1. Ag-Zn compound AgZn₅ (Cmmm): PBEsol, quasi-harmonic to first order PBEsol coefficient of linear thermal expansion (CLTE) at 300 K, averaged over the three axes 26.7 10⁻⁶/K, GGA-PBEsol mean Grüneisen coefficient at 300 K 2.62, α_V B_T (300 K, PBEsol) 7.34 MPa/K
2. Ti2SnC MAX phase (P63/mmc): PBEsol, quasi-harmonic to first order PBEsol coefficient of linear thermal expansion (CLTE) at 300 K, averaged over the three axes 7.9 10⁻⁶/K, average linear thermal expansion coefficient from 300 to 1000 K calculated with PBEsol 9.0 10⁻⁶/K, GGA-PBEsol mean Grüneisen coefficient at 300 K 1.45, α_V B_T (300 K, PBEsol) 3.38 MPa/K [observed: linear thermal expansion coefficient 10 10⁻⁶/K (211 MAX phase, polycrystal, dilatometry)]
3. La-Y-Au compound LaYAu (Pnma): PBEsol, quasi-harmonic to first order PBEsol coefficient of linear thermal expansion (CLTE) at 300 K, averaged over the three axes 9.3 10⁻⁶/K, average linear thermal expansion coefficient from 300 to 1000 K calculated with PBEsol 9.7 10⁻⁶/K, GGA-PBEsol mean Grüneisen coefficient at 300 K 1.10, α_V B_T (300 K, PBEsol) 1.66 MPa/K
4. Zr3B5C (P-62m): PBEsol, quasi-harmonic to first order PBEsol coefficient of linear thermal expansion (CLTE) at 300 K, averaged over the three axes 5.5 10⁻⁶/K, average linear thermal expansion coefficient from 300 to 1000 K calculated with PBEsol 7.3 10⁻⁶/K, GGA-PBEsol mean Grüneisen coefficient at 300 K 1.50, α_V B_T (300 K, PBEsol) 4.14 MPa/K
5. MgPd₆BBi (F4̄3m): PBEsol, quasi-harmonic to first order PBEsol coefficient of linear thermal expansion (CLTE) at 300 K, averaged over the three axes 12.7 10⁻⁶/K, average linear thermal expansion coefficient from 300 to 1000 K calculated with PBEsol 13.4 10⁻⁶/K, GGA-PBEsol mean Grüneisen coefficient at 300 K 2.25, α_V B_T (300 K, PBEsol) 5.74 MPa/K
6. MgRh₃SiB (P6̄2m): PBEsol, quasi-harmonic to first order PBEsol coefficient of linear thermal expansion (CLTE) at 300 K, averaged over the three axes 10.0 10⁻⁶/K, average linear thermal expansion coefficient from 300 to 1000 K calculated with PBEsol 11.0 10⁻⁶/K, GGA-PBEsol mean Grüneisen coefficient at 300 K 2.13, α_V B_T (300 K, PBEsol) 6.19 MPa/K
7. sodium lanthanum oxide (Fd3̄m): PBEsol, quasi-harmonic to first order PBEsol coefficient of linear thermal expansion (CLTE) at 300 K, averaged over the three axes 21.2 10⁻⁶/K, GGA-PBEsol mean Grüneisen coefficient at 300 K 1.94, α_V B_T (300 K, PBEsol) 4.38 MPa/K
8. molybdenum palladium phosphide Mo₄PdP₅ (P6₃/mmc): PBEsol, quasi-harmonic to first order PBEsol coefficient of linear thermal expansion (CLTE) at 300 K, averaged over the three axes 6.4 10⁻⁶/K, average linear thermal expansion coefficient from 300 to 1000 K calculated with PBEsol 7.2 10⁻⁶/K, GGA-PBEsol mean Grüneisen coefficient at 300 K 1.64, α_V B_T (300 K, PBEsol) 4.10 MPa/K
9. LaThP2 (R-3m): PBEsol, quasi-harmonic to first order PBEsol coefficient of linear thermal expansion (CLTE) at 300 K, averaged over the three axes 7.0 10⁻⁶/K, average linear thermal expansion coefficient from 300 to 1000 K calculated with PBEsol 7.5 10⁻⁶/K, GGA-PBEsol mean Grüneisen coefficient at 300 K 1.34, α_V B_T (300 K, PBEsol) 2.05 MPa/K
10. Ca-Pb-Sn compound CaPbSn (Cmcm): PBEsol, quasi-harmonic to first order PBEsol coefficient of linear thermal expansion (CLTE) at 300 K, averaged over the three axes 22.3 10⁻⁶/K, GGA-PBEsol mean Grüneisen coefficient at 300 K 1.86, α_V B_T (300 K, PBEsol) 2.73 MPa/K
11. yttrium rhodium boride YRhB₄ (Cmmm): PBEsol, quasi-harmonic to first order PBEsol coefficient of linear thermal expansion (CLTE) at 300 K, averaged over the three axes 6.5 10⁻⁶/K, average linear thermal expansion coefficient from 300 to 1000 K calculated with PBEsol 8.3 10⁻⁶/K, GGA-PBEsol mean Grüneisen coefficient at 300 K 1.52, α_V B_T (300 K, PBEsol) 4.28 MPa/K
12. magnesium zinc molybdenum nitride Mg₂Zn₂Mo₅N₉ (R3m): PBEsol, quasi-harmonic to first order PBEsol coefficient of linear thermal expansion (CLTE) at 300 K, averaged over the three axes 6.1 10⁻⁶/K, average linear thermal expansion coefficient from 300 to 1000 K calculated with PBEsol 7.6 10⁻⁶/K, GGA-PBEsol mean Grüneisen coefficient at 300 K 1.60, α_V B_T (300 K, PBEsol) 4.78 MPa/K
13. Th3P4-type Th₃Sb₄: PBEsol, quasi-harmonic to first order PBEsol coefficient of linear thermal expansion (CLTE) at 300 K, averaged over the three axes 8.9 10⁻⁶/K, average linear thermal expansion coefficient from 300 to 1000 K calculated with PBEsol 9.0 10⁻⁶/K, GGA-PBEsol mean Grüneisen coefficient at 300 K 1.64, α_V B_T (300 K, PBEsol) 2.30 MPa/K
14. AlB2-type magnesium diboride (P6/mmm): PBEsol, quasi-harmonic to first order PBEsol coefficient of linear thermal expansion (CLTE) at 300 K, averaged over the three axes 8.6 10⁻⁶/K, average linear thermal expansion coefficient from 300 to 1000 K calculated with PBEsol 11.3 10⁻⁶/K, GGA-PBEsol mean Grüneisen coefficient at 300 K 1.28, α_V B_T (300 K, PBEsol) 3.65 MPa/K [observed: linear thermal expansion coefficient 8.3 10⁻⁶/K (298 K, approximate value)]
15. Ag-Zn compound AgZn₂ (Fd3̄m): PBEsol, quasi-harmonic to first order PBEsol coefficient of linear thermal expansion (CLTE) at 300 K, averaged over the three axes 24.5 10⁻⁶/K, GGA-PBEsol mean Grüneisen coefficient at 300 K 2.86
16. lutetium iron boride LuFeB₄ (Cmmm): PBEsol, quasi-harmonic to first order PBEsol coefficient of linear thermal expansion (CLTE) at 300 K, averaged over the three axes 6.0 10⁻⁶/K, average linear thermal expansion coefficient from 300 to 1000 K calculated with PBEsol 7.9 10⁻⁶/K, GGA-PBEsol mean Grüneisen coefficient at 300 K 1.37, α_V B_T (300 K, PBEsol) 4.14 MPa/K
17. cerium osmium phosphide CeOs₄P₁₂ (Im3̄): PBEsol, quasi-harmonic to first order PBEsol coefficient of linear thermal expansion (CLTE) at 300 K, averaged over the three axes 5.7 10⁻⁶/K, average linear thermal expansion coefficient from 300 to 1000 K calculated with PBEsol 6.6 10⁻⁶/K, GGA-PBEsol mean Grüneisen coefficient at 300 K 1.42, α_V B_T (300 K, PBEsol) 3.24 MPa/K
18. CuSi₂P₃ (Imm2): PBEsol, quasi-harmonic to first order PBEsol coefficient of linear thermal expansion (CLTE) at 300 K, averaged over the three axes 4.3 10⁻⁶/K, average linear thermal expansion coefficient from 300 to 1000 K calculated with PBEsol 5.4 10⁻⁶/K, GGA-PBEsol mean Grüneisen coefficient at 300 K 0.69
19. B1 lanthanum monoselenide: PBEsol, quasi-harmonic to first order PBEsol coefficient of linear thermal expansion (CLTE) at 300 K, averaged over the three axes 10.2 10⁻⁶/K, average linear thermal expansion coefficient from 300 to 1000 K calculated with PBEsol 10.6 10⁻⁶/K, GGA-PBEsol mean Grüneisen coefficient at 300 K 1.55, α_V B_T (300 K, PBEsol) 2.31 MPa/K
20. ytterbium copper arsenide YbCuAs (P6₃/mmc): PBEsol, quasi-harmonic to first order PBEsol coefficient of linear thermal expansion (CLTE) at 300 K, averaged over the three axes 14.7 10⁻⁶/K, average linear thermal expansion coefficient from 300 to 1000 K calculated with PBEsol 15.5 10⁻⁶/K, GGA-PBEsol mean Grüneisen coefficient at 300 K 1.43, α_V B_T (300 K, PBEsol) 3.15 MPa/K
21. Zn-Al compound Zn₇Al (Fm3̄m): PBEsol, quasi-harmonic to first order PBEsol coefficient of linear thermal expansion (CLTE) at 300 K, averaged over the three axes 26.4 10⁻⁶/K, GGA-PBEsol mean Grüneisen coefficient at 300 K 2.41
22. PrB₂C₂ (P4/mbm): PBEsol, quasi-harmonic to first order PBEsol coefficient of linear thermal expansion (CLTE) at 300 K, averaged over the three axes 5.6 10⁻⁶/K, average linear thermal expansion coefficient from 300 to 1000 K calculated with PBEsol 7.0 10⁻⁶/K, GGA-PBEsol mean Grüneisen coefficient at 300 K 1.19
23. zirconium tantalum iridium nitride Zr₃Ta₂Ir₃N (P6₃/mcm): PBEsol, quasi-harmonic to first order PBEsol coefficient of linear thermal expansion (CLTE) at 300 K, averaged over the three axes 6.9 10⁻⁶/K, average linear thermal expansion coefficient from 300 to 1000 K calculated with PBEsol 7.3 10⁻⁶/K, GGA-PBEsol mean Grüneisen coefficient at 300 K 1.99, α_V B_T (300 K, PBEsol) 4.83 MPa/K
24. lithium platinum phosphide Li₅Pt₆P₆ (Im3̄m): PBEsol, quasi-harmonic to first order PBEsol coefficient of linear thermal expansion (CLTE) at 300 K, averaged over the three axes 12.1 10⁻⁶/K, average linear thermal expansion coefficient from 300 to 1000 K calculated with PBEsol 13.0 10⁻⁶/K, GGA-PBEsol mean Grüneisen coefficient at 300 K 1.31, α_V B_T (300 K, PBEsol) 3.27 MPa/K